According to PBE, Ti2VIr (Fm-3m) has a magnetic moment per atom of 0.43 μB/atom. According to r²SCAN, Sr2Mn2FeCuP4 (Pccm) has a magnetic moment per atom of 0.00 μB/atom. According to HSE06, Lu2BiO3F3 (Imm2) has a magnetic moment per atom of 0.00 μB/atom. According to r²SCAN+rVV10, La2SI2 (R-3m) has a magnetic moment per atom of 0.00 μB/atom. At the r²SCAN level, Hf2Os2CuAl2 (I4mm) shows a magnetic moment per atom of 0.00 μB/atom. At the r²SCAN+U level, lithium manganese(III,IV) oxide (LiMn2O4) (Pmc21) (remark: the magnetic order is undecided) shows a magnetic moment per atom of 1.00 μB/atom. At the PBE level, La5IrPb3 (P63/mcm) shows a magnetic moment per atom of 0.00 μB/atom. At the r²SCAN level, MnGaAl (I4mm) shows a magnetic moment per atom of 1.01 μB/atom. According to r²SCAN, KLiMnTe2 (I-4m2) has a magnetic moment per atom of 0.00 μB/atom. According to r²SCAN, WFe4NiAl4 (Pmmn) has a magnetic moment per atom of 0.00 μB/atom. According to r²SCAN, YZrBi (I4/mmm) has a magnetic moment per atom of 0.16 μB/atom. According to r²SCAN, RhTl (P63/mmc) has a magnetic moment per atom of 0.24 μB/atom.